Computed values

Within r2SCAN+rVV10, the reaction PH2C(CH3)3(g) → PHC(CH3)3* + H* (dissociative adsorption) at the two atoms of one dimer (bare As and bare As) on bare c(4×4)β-reconstructed GaAs(001) surface (at the center dimer of a dimer block, 1.28 nm² supercell) is found to have a d(P–As) at the TS (bond formed) of 2.52 Å, a d(H–As) at the TS (bond formed) of 1.66 Å, a R(P-H) in the transition-state geometry, bond broken of 1.92 Å and a lower bound on the magnitude of the imaginary frequency at the transition state of 534 1/cm.